Formula & Method & Remark & Result \\
\hline
isolated titanium adatom on the (111) surface of copper subjected to 3% tensile biaxial strain & r2SCAN+rVV10 & not checked against measurements & lowest hopping diffusion barrier 0.013 eV \\
isolated Ni adatom on Ag(110) & RPBE & the same calculation in r2SCAN+rVV10 missed its lab check on barriers; the adatom is metastable, as it's lower once it enters or rearranges the surface & lowest hopping diffusion barrier 0.291 eV; ΔE$_{hop}$, second easiest direction 1.184 eV; exchange diffusion barrier with a surface atom 0.224 eV \\
isolated Re adatom on Ir(100) & r2SCAN+rVV10 & this method missed its lab check on barriers & lowest hopping diffusion barrier 1.619 eV; exchange diffusion barrier with a surface atom 0.784 eV \\
a single V adatom on Si(111), with one F on each top Si atom & rev-vdW-DF2 & the same calculation in r2SCAN+rVV10 missed its lab check on barriers; an idealized termination & lowest hopping diffusion barrier 0.110 eV \\
a single Si adatom on Rh(110) & RPBE & the same calculation in r2SCAN+rVV10 missed its lab check on barriers & lowest hopping diffusion barrier 0.211 eV; ΔE$_{hop}$, second easiest direction 1.272 eV; exchange diffusion barrier with a surface atom 0.504 eV \\
Pd/AlN(10$\bar{1}$0) (single adatom, bare surface) & r2SCAN+rVV10 & this method missed its lab check on barriers; a lower route may have been missed & lowest hopping diffusion barrier 0.486 eV; ΔE$_{hop}$, second easiest direction 0.813 eV \\
lone Cu adatom on the Sn-alloyed Al(111) surface, with Sn in 25% of top-layer sites & RPBE & not checked against measurements; the adatom is metastable, as it's lower once it enters or rearranges the surface; the added element's arrangement is assumed & lowest hopping diffusion barrier 0.535 eV; exchange diffusion barrier with a surface atom 0.373 eV \\
isolated Rh adatom on Pt(111) & RPBE & the same calculation in r2SCAN+rVV10 missed its lab check on barriers & lowest hopping diffusion barrier 0.227 eV \\
isolated nickel adatom on the (0001) surface of ruthenium subjected to 3% tensile biaxial strain & RPBE & not checked against measurements & lowest hopping diffusion barrier 0.357 eV \\
lone Mo adatom on biaxially stretched single-layer WS$_2$ (3% tensile strain) & PBEsol & the same calculation in r2SCAN+rVV10 missed its lab check on barriers; the search for paths was incomplete; the adatom is metastable, as it's lower once it enters or rearranges the surface; it may sink or react before it hops; a saddle lies slightly off the traced path; assumes that the spin changes freely along the path & lowest hopping diffusion barrier 1.446 eV \\
Ti adatom on clean anatase-TiO$_2$(101), single-adatom limit & HSE06//r2SCAN+rVV10 & the same calculation in r2SCAN+rVV10 missed its lab check on barriers; the adatom is metastable, as it's lower once it enters or rearranges the surface; it may sink or react before it hops; the program warned about an electronic state & lowest hopping diffusion barrier 1.805 eV \\
one Ti atom adsorbed on a monolayer of h-BN & HSE06//r2SCAN+rVV10 & the same calculation in r2SCAN+rVV10 missed its lab check on barriers & lowest hopping diffusion barrier 0.162 eV \\
Al/1T-HfS$_2$ monolayer (single adatom) & HSE06//r2SCAN+rVV10 & the same calculation in r2SCAN+rVV10 missed its lab check on barriers; the program warned about an electronic state; may depend on the cell and k-mesh & lowest hopping diffusion barrier 0.144 eV \\
a single Na adatom on monolayer 1T-ZrS2 & rev-vdW-DF2 & the same calculation in r2SCAN+rVV10 missed its lab check on barriers & lowest hopping diffusion barrier 0.129 eV \\